{"formula": "hexagonal CoTiGe", "sg": "No. 194", "xc": "PBEsol+DMFT", "calculated band gap [eV]": 0.0}
{"formula": "A-type Y2O3", "case": "+3.6% shear, axes [0001] and [11-20]", "xc": "HSE06", "calculated band gap [eV]": 5.7, "lab value": "unstrained Y2O3 (Ia-3): band gap = 5.6 eV (approximate)"}
{"formula": "tetragonal AuCs5O2Te", "sg": "No. 123", "xc": "WC", "calculated band gap [eV]": 1.1}
{"formula": "Ca2LaS3", "sg": "P-3m1", "xc": "PBEsol+SOC", "calculated band gap [eV]": 0.0}